With transition-state theory on HSE06-D3(BJ)//r2SCAN+rVV10, we obtain for the reaction O-H* + WF6 → O-WF5* + HF at a full inhibitor layer of bis(dimethylamino)dimethylsilane (bound by SiMe2(NMe2)2 + H* → SiC4H12N* + C2H7N; 2.1 per nm²) on amorphous SiO2 with 4.1 OH per nm² (1.45 nm² cell, gas at 10 Pa) (remark: not checked against measurements; one patch of a glass that a learned potential made; the slab has a lower form; with estimated vibrations) an Arrhenius activation energy at 400 °C, relative to the adsorbed state of 1.30 eV, a log10 of the surface reaction rate constant relative to the adsorbed state, k in s⁻¹, T = 400 °C of 0.8, a log10 of the backward rate constant (s⁻¹) at 400 °C of 7.5 and a log10 of the reactive uptake coefficient at 400 °C of -12.3. Calculations on the reaction N-H* + MoO2Cl2 → N-MoO2Cl* + HCl at a full inhibitor layer of hexafluoroacetylacetone (enol) (bound by Hhfac + NH2* → C5HO2F6* + NH3; 1.7 per nm²), less one molecule per cell, on non-crystalline Si3N4 with 4.3 surface NH2 and 4.3 surface NH per square nanometer (1.16 nm² surface unit cell, gas-phase pressure of 10 Pa) with transition-state theory on rev-vdW-DF2//r2SCAN+rVV10 (remark: not checked against measurements; from a constrained structure, not a true saddle; its edge-sharing tetrahedra may be unusually reactive; one patch of a glass that a learned potential made; the slab has a lower form; with estimated vibrations) yield an Arrhenius activation energy at 400 °C, relative to the adsorbed state of 1.05 eV, a log10 of the surface reaction rate constant relative to the adsorbed state, k in s⁻¹, T = 400 °C of 5.4 and a log10 of the reactive uptake coefficient at 400 °C of -5.6. Calculations on the reaction SiH3(NiPr2) → SiH2(NiPr2)* + H* (SiH3(NiPr2) = (diisopropylamino)silane) at a full inhibitor layer of butanethiol (bound by BuSH → C4H9S* + ½ H2; 5.7 per nm²), less one molecule per cell, on Ru(0001) (clean surface) (1.57 nm² surface unit cell, gas-phase pressure of 10 Pa) with transition-state theory on optB88-vdW//r2SCAN+rVV10 (remark: not checked against measurements; from a constrained structure, not a true saddle; the top may be a constrained point on the way into the layer; with estimated vibrations) yield an Arrhenius activation energy at 250 °C, relative to the adsorbed state of 0.88 eV, a log10 of the surface reaction rate constant relative to the adsorbed state, k in s⁻¹, T = 250 °C of 3.5 and a log10 of the reactive uptake coefficient at 250 °C of -7.9. With transition-state theory on optB88-vdW//r2SCAN+rVV10, we obtain for the reaction Si2Cl6 → Si2Cl5* + Cl* at a full inhibitor layer of butanethiol (bound by BuSH → C4H9* + S* + ½ H2; 2.7 per nm²) on W(110) (clean surface) (1.48 nm² surface unit cell, gas-phase pressure of 10 Pa) (remark: not checked against measurements; an unconfirmed saddle; with estimated vibrations) an Arrhenius activation energy at 400 °C, relative to the adsorbed state of 0.88 eV, a log10 of the surface reaction rate constant relative to the adsorbed state, k in s⁻¹, T = 400 °C of 5.9, a log10 of the backward rate constant (s⁻¹) at 400 °C of 8.6 and a log₁₀ of the forward reaction rate per surface site (s⁻¹) at 400 °C, back reaction ignored of -1.6. Calculations on the reaction HfCl4 → HfCl3* + Cl* on amorphous Al2O3 with 7.2 F per nm² (1.11 nm² cell, gas at 10 Pa) with transition-state theory on ωB97M-V//r2SCAN+rVV10 (remark: r2SCAN+rVV10 missed its lab check on sticking probabilities; an unconfirmed saddle; includes a rearrangement of the surface; one patch of a glass that a learned potential made; the slab has a lower form; with estimated vibrations) yield an Arrhenius activation energy at 250 °C, relative to the adsorbed state of 0.28 eV, a log10 of the surface reaction rate constant relative to the adsorbed state, k in s⁻¹, T = 250 °C of 10.3 and a log₁₀ of the forward reaction rate per surface site (s⁻¹) at 250 °C, back reaction ignored of 4.1.